Simulation summary

hybrid DFT (HSE06) run on HfTaIr6 [Fm-3m] (remark: doubtful: it includes the strain energy of another functional's geometry) finished: mixing enthalpy with respect to Pm-3m TaIr3 and Pm-3m HfIr3 = -17.45 meV/atom